When a shorted capacitor of polar (Pca21) Hf0.5Zr0.5O2 (001) between Mo(110) electrodes (8 cation planes thick, ordered alloy, bcc Mo strained to fit the film, abrupt single-domain model, polarization counted from cubic fluorite, with Zn in place of all the outermost cations and 1 O removed for each outermost cation at its top interface, polarized away from the top interface) is calculated with PBEsol on r²SCAN+rVV10 geometries (remark: not checked against measurements), the out-of-plane electric field in the film (negative if it opposes the polarization) is -5.6 MV/cm.